* Co transport along the coincidence interface of Cu(111) with β-Si$_{3}$N$_{4}$(0001), 9:1 supercell match, relative rotation 0°, with the strain (-0.3% and -0.3%) applied to Si$_{3}$N$_{4}$: PBEsol (remark: the same calculation in r2SCAN missed its lab check; an idealized interface) energy of the substitutional Co above the most stable state of Co there 0.00 eV, energy of the pair of substitutional Co and a vacancy on Cu sites above the most stable state of Co there 0.89 eV, energy of the Co interstitial or interstitialcy above the most stable state of Co there 0.48 eV
* Co transport along the coincidence interface of Cu(111) with TaN(0001) of WC type, N-terminated, 4:3 supercell match, relative rotation 30°, with the strain (-0.6% and -0.6%) applied to TaN: PBEsol (remark: the same calculation in r2SCAN missed its lab check; an idealized interface) energy of the substitutional Co above the most stable state of Co there 0.00 eV, energy of the pair of substitutional Co and a vacancy on Cu sites above the most stable state of Co there 0.53 eV